At the transition-state theory on HSE06-D3(BJ)//r2SCAN+rVV10 level, (2,4-dimethylpentadienyl)(ethylcyclopentadienyl)ruthenium adsorbed on a full inhibitor layer of acetic acid (bound by AcOH + OH* → C2H3O2* + H2O; 3.4 per nm²), less one molecule per cell, on amorphous SiO2 surface with an OH density of 4.1 nm⁻² (1.45 nm² slab cell, gas phase at 10 Pa) (remark: not checked against measurements; one patch of a glass that a learned potential made; the slab has a lower form; with estimated vibrations) shows a log10 θeq of the intact molecule at 250 °C, neglecting reactions of -7.6.
At the transition-state theory on PBEsol with r2SCAN+rVV10's prefactor level, an isolated Mo adatom at an Bi-alloyed close-packed step edge on Mo(110) (Bi in alternate edge sites) (remark: the same calculation in r2SCAN+rVV10 missed its lab check on barriers; the adatom is metastable, as it's lower once it enters or rearranges the surface; the added element's arrangement is assumed) shows an intralayer hop rate per path on the terrace, 25 °C of 630 s⁻¹, an intralayer hop rate per path on the terrace, 100 °C of 51000 s⁻¹, an intralayer hop rate per path on the terrace, 250 °C of 7.6e+06 s⁻¹ and an intralayer hop rate per path on the terrace, 400 °C of 1.2e+08 s⁻¹.
According to rev-vdW-DF2, the fragmentation of surface-bound SiH into adsorbed H and Si atoms on the Si-terminated (011) facet of PtSi (Miller indices for b < a < c) (remark: not checked against measurements) has a reaction energy for separately adsorbed reactants and products of -0.32 eV.
At the HSE06 on r2SCAN+rVV10 geometries level, a polar o-phase (Pca21) Hf0.5Zr0.5O2 (111) film with 3 layers of metal ions and vacuum on both sides (polar axis: c, ordering: alternate Hf/Zr planes, positive face: F⁻ added, negative face: O → F, count on each face: 1 per 45 Å² cell) (remark: not checked against measurements; the k-mesh can miss a band edge) shows an IE (positive polar face) of 8.13 eV, an ionisation energy I of the surface with negative bound charge of 7.70 eV, an EA (positive polar face) of 2.71 eV, an electron affinity of the negative polar surface of 2.28 eV and a calculated bandgap (counting any surface states) of 5.42 eV.